First-principles data

Al2NiRh (P4/mmm, #123), substitutional silicon impurity at the aluminum site (Si_Al) (site 1 of 2), site fraction 1/12
functional: MACE-MPA-0 (machine-learned potential)
substitutional energy: 0.68 eV

S5Sc4Se (C2/m, #12), (010) slab, slab thickness = 7.4 Å
functional: N12-SX
remark: doubtful: it includes the strain energy of another functional's geometry
surface energy σ: 0.66 J m-2

Al2GaIn3P6 (Pm, #6), neutral phosphorus monovacancy (V_P) (site 6 of 6), supercell size: 24 atoms
functional: HSE06
remark: doubtful
net magnetic moment of the simulation cell (spin only): 0.500 Bohr magnetons
highest spin moment of any atom: 0.048 Bohr magnetons

germanium disulfide (Fdd2, #43), (100) slab, slab thickness = 11.9 Å
functional: BEEF-vdW
remark: doubtful: the cells may differ in a second way, such as a distortion that only some of them made, so their differences needn't come from the stated change
E_vac − E_CBM: 4.71 eV

AuGaS2 (R-3m), O substituting for S, 1 in 14
functional: GGA-PBEsol
substitutional energy: -0.87 eV

HfN3NbTi (P3m1, #156), (11-20) slab, slab thickness = 6.2 Å
functional: HSEsol+SOC
work function φ: 3.22 eV

IrO3 (R-3c), neutral O vacancy, 32-atom cell
functional: LDA
density of states N(E) averaged over approximately EF ± 0.4 eV: 0.589 states/eV per atom

Ta2NiPd11Al2 (I4/mmm)
functional: PET-OMat-S (machine-learned potential)
speed of sound (shear waves, polycrystal): 2.643 km/s
ΘD (elastic): 356.9 K

Cu2MnNi (I-4m2, #119)
functional: PET-OMat-S (machine-learned potential)
volume per atom: 11.9 A^3/atom

MoNbPt4 (Pmmm, #47)
functional: TASK
density of states N(E) averaged over approximately EF ± 0.2 eV: 0.541 states/eV per atom

Ca2ScAg3 (P4/mmm)
functional: WC+SOC
density of states N(E) averaged over approximately EF ± 0.4 eV: 0.746 states/eV per atom

Cu3Ni, (001)-oriented film, thickness ≈ 13 Å, indexed as {10-10} in the underlying hexagonal cell, Ag substituted for the outermost Cu
functional: HSEsol
theoretical Eg: 0.00 eV

BaFe2Si2 (I4/mmm, #139), (101) slab, slab thickness = 11.4 Å
functional: BEEF-vdW
theoretical Eg: 0.00 eV

rock-salt InAs (Fm-3m), neutral Fe interstitial, 32-atom cell
functional: OFR2
density of states N(E) averaged over approximately EF ± 0.4 eV: 0.486 states/eV per atom
degree of spin polarisation around EF: 1.71 %
net magnetic moment of the simulation cell (spin only): 3.013 Bohr magnetons
highest spin moment of any atom: 2.212 Bohr magnetons

AsNSr2Zn (P21/m, #11)
functional: GGA-PBEsol
volume per atom: 22.1 A^3/atom

AsGaInN (R3m, #160), (11-20) slab, slab thickness = 5.6 Å
functional: r²SCAN
average nearest-neighbor distance ⟨dNN⟩: 2.118 Å
film thickness (nucleus to nucleus): 4.905 Å
closest atom–atom distance: 1.853 Å

GeSi2Sn (P3m1, #156), neutral tin-on-germanium antisite defect (Sn_Ge) (next to 1 Si and 3 Sn), supercell size: 36 atoms
functional: HSE06
theoretical highest occupied to lowest unoccupied eigenvalue gap: 0.195 eV

Ga2IrRuSr (I-4m2, #119), neutral ruthenium-on-iridium antisite defect (Ru_Ir), 25 atoms per supercell, pure elements as reference
functional: PET-OMat-S (machine-learned potential)
formation energy: 0.97 eV

Sc2In3AlN6 (P31m)
functional: MACE-MPA-0 (machine-learned potential)
C44: 51.25 GPa
isotropic Poisson ratio (VRH): 0.316

Ta10Nb3 (P-1), (010) surface, 5.4 Å film
functional: HSE06
density of states N(E) averaged over approximately EF ± 0.2 eV: 1.126 states/eV per atom

MgTl2SiTe4 (I-42m)
functional: HSE06
theoretical largest eigenvalue gap in the neighborhood of the Fermi level: 0.907 eV
theoretical highest occupied to lowest unoccupied eigenvalue gap: 0.907 eV

TiNi2Cu (Pmmn), (001) surface, 13.1 Å film
functional: HSE06
density of states N(E) averaged over approximately EF ± 0.2 eV: 0.434 states/eV per atom

WMoS3Te (Pm), sheet, 2 layers
functional: LDA
E_vac − E_VBM: 6.04 eV

CoPt5 (Cmmm, #65), (010) slab, slab thickness = 11.6 Å
functional: r²SCAN
work function φ: 5.43 eV

H2SSe3V2 (Pm, #6)
functional: HSE06+D3(BJ)
onset of the high-absorption region (α ≥ 10/μm): 2.450 eV
R at 589 nm: 39.54 %
n at 589 nm: 4.388
extinction coefficient at 589 nm: 0.014
n at 193 nm: 1.170
extinction coefficient at 193 nm: 2.519

Au8Ag3, (100) film, about 13 Å thick ({510} on the underlying cubic axes), with Hg for the outermost Au
functional: r²SCAN
density of states N(E) averaged over approximately EF ± 0.2 eV: 0.258 states/eV per atom

In2AlN3 (P63mc), neutral Al-on-In antisite (site 1 of 2), 48-atom cell, from the pure elements
functional: optB88-vdW
remark: doubtful: it includes the strain energy of another functional's geometry
formation energy: -3.56 eV

A15 GeV3 (Pm-3n, #223), substitutional magnesium impurity at the germanium site (Mg_Ge), site fraction 1/8
functional: GGA-PBEsol
density of states N(E) averaged over approximately EF ± 0.4 eV: 1.284 states/eV per atom

AlMn2Ti (Fm-3m, #225), neutral titanium monovacancy (V_Ti), supercell size: 32 atoms
functional: r2SCAN+rVV10
remark: doubtful
density of states N(E) averaged over approximately EF ± 0.4 eV: 0.638 states/eV per atom
degree of spin polarisation around EF: -17.14 %
net magnetic moment of the simulation cell (spin only): 30.09 Bohr magnetons
highest spin moment of any atom: 2.822 Bohr magnetons

AlFe3Ge, (10-11)-oriented film, film thickness ~8 Å, plane indexed on the ordered lattice, Ga replacing the outermost Al atoms
functional: GGA-PBEsol
average nearest-neighbor distance ⟨dNN⟩: 2.397 Å
thickness t measured between outermost atomic centres: 7.513 Å
dNN between a substituted site and the rest of the film: 2.468 Å

beta-SeO2 (Pmc21), Fe substituting for Se (site 2 of 2), 1 in 8
functional: HSE06
remark: doubtful: it includes the strain energy of another functional's geometry
substitutional energy: -0.34 eV

Ge2Rh4Zn (P4/mmm, #123), substitutional cadmium impurity at the zinc site (Cd_Zn), site fraction 1/4
functional: r²SCAN
density of states N(E) averaged over approximately EF ± 0.4 eV: 0.349 states/eV per atom